## MoH2(cyclo[CCHCHCHCH])Cp adsorbed on Si-terminated hexagonal MoSi2(10-11)
rev-vdW-DF2 results
largest Mo-H bond length inside the adsorbate: 1.87 angstrom